Computed values

tetragonal barium manganese arsenide (BaMn₂As₂) [I4/mmm, tetragonal], (101)-oriented surface, film 3.7 angstroms in thickness
functional: PBE
remark: not the ground state
work function: 3.71 eV